The band of the Si-O stretch of OH bonded to Si (mixed with the motion of the slab's own bonds; bend of OH bonded to Si; the higher in wavenumber of 2 such; 3 modes per cell) at the reacting site before the step O-SiMe3* + [AlMe2(OiPr)]2 → O-Al2Me3(OiPr)2* + SiMe4 (earlier: SiMe3(NMe2) binds at O-H and loses NMe2 as HNMe2) on α-cristobalite SiO2(101) surface with 4.9 single silanol groups per nm² (lateral cell size 1.6 nm²) was studied in r2SCAN+rVV10 (remark: such values missed their lab check in r2SCAN+rVV10), where its harmonic vibrational frequency of the band's lowest mode equals 951 1/cm, its highest harmonic frequency in the band equals 979 1/cm, its harmonic vibrational frequency for an electric field normal to the surface equals 967 1/cm and its harmonic vibrational wavenumber for polarisation in the surface plane equals 961 1/cm.